[r2SCAN meta-GGA] wurtzite GaN with Sc on 4.17% of the cation sites, stress-free, one quasi-random Ga46Sc2N48 cell, single domain (remark: the same calculation in r2SCAN+rVV10 missed its lab check): piezoelectric charge coefficient (d33) = 2.9 pm/V, piezoelectric charge coefficient (d31) = -1.5 pm/V, piezoelectric charge coefficient (d15) = -3.0 pm/V, effective piezoelectric coefficient d33,f of a clamped film along c = 2.15 pm/V
[DFT-LDA] B4 Al0.75Sc0.25N with 2.08% cation deficiency and 2.08% nitrogen deficiency in the form of charge-compensating vacancies, stress-free, one quasi-random Al35Sc12N47 cell, single domain: piezoelectric charge coefficient (d33) = 25.7 pm/V, piezoelectric charge coefficient (d31) = -8.5 pm/V, piezoelectric charge coefficient (d15) = -2.5 pm/V, effective piezoelectric coefficient d33,f of a clamped film along c = 14.62 pm/V
[r2SCAN+rVV10] polar o-HfO2 co-doped on the cation sublattice with Si (6.25%) and Ce (6.25%), stress-free, one quasi-random Hf28Si2Ce2O64 cell, single domain, axis 1 the long one and 3 along the polarization as counted from fluorite (remark: not checked against measurements): piezoelectric charge coefficient (d33) = -4.0 pm/V, piezoelectric charge coefficient (d31) = -4.1 pm/V, piezoelectric charge coefficient (d32) = -3.0 pm/V, piezoelectric charge coefficient (d15) = -4.7 pm/V, piezoelectric charge coefficient (d24) = 9.1 pm/V, effective piezoelectric coefficient d33,f of a clamped film along c = -6.04 pm/V
[r2SCAN+rVV10] Ge-alloyed polar Pca2₁ ZrO2 with Ge on 9.38% of cation sites, stress-free, one quasi-random Zr29Ge3O64 cell, single domain, axis 1 the long one and 3 along the polarization as counted from fluorite (remark: not checked against measurements; the polar phase is strongly distorted; uncertain, as one strain is very soft): piezoelectric charge coefficient (d33) = -4.2 pm/V, piezoelectric charge coefficient (d31) = -3.8 pm/V, piezoelectric charge coefficient (d32) = -4.3 pm/V, piezoelectric charge coefficient (d15) = -11.7 pm/V, piezoelectric charge coefficient (d24) = 25.1 pm/V